Crystal & Case & Method & Remark & Energy of the N-enriched interface relative to the stoichiometric one (N$_2$ reservoir at 0 K, no corrections) [eV per N added] \\
\hline
(0001)-oriented wurtzite Al$_{0.67}$Sc$_{0.33}$N between shorted (111)-oriented platinum electrodes & 8 cation planes thick, ordered alloy with zigzag chains of the rarer cation, fcc Pt strained to fit the film, single domain, with 1 N added for each outermost cation at its top interface, polarized toward the top interface & PBEsol with a finer k-mesh on r²SCAN+rVV10 geometries & not checked against measurements; includes any change in the interface's reconstruction & 0.59 \\
a shorted capacitor of wurtzite Al0.67Sc0.33N (0001) between Al(111) electrodes & 8 cation planes thick, ordered alloy with zigzag chains of the rarer cation, fcc Al strained to fit the film, abrupt single-domain model, with 2/3 N added for each outermost cation at its top interface, polarized away from the top interface & RPBE on r²SCAN+rVV10 geometries & not checked against measurements; an electrode reconstructed; an electrode reconstructed in the reference capacitor; includes any change in the interface's reconstruction & -1.80 \\
(0001)-oriented wurtzite Al$_{0.67}$Sc$_{0.33}$N between shorted (110)-oriented molybdenum electrodes & 8 cation planes thick, ordered alloy with zigzag chains of the rarer cation, bcc Mo strained to fit the film, abrupt single-domain model, with 1 N added for each outermost cation at its top interface, polarized away from the top interface & PBEsol with a finer k-mesh on r²SCAN+rVV10 geometries & not checked against measurements; an electrode reconstructed; includes any change in the interface's reconstruction & -0.73 \\